Computed values

Calculations on monoclinic (P21/c) ZrO2 with In on 12.5% of the cation sites and Ta on 12.5% of the cation sites (stress-free, one quasi-random Zr24In4Ta4O64 cell) with r2SCAN+rVV10 yield an average Born effective charge of In of 3.67 e, an average Born effective charge of Zr of 5.31 e, an average Born effective charge of Ta of 6.29 e and an average Born effective charge of O of -2.61 e.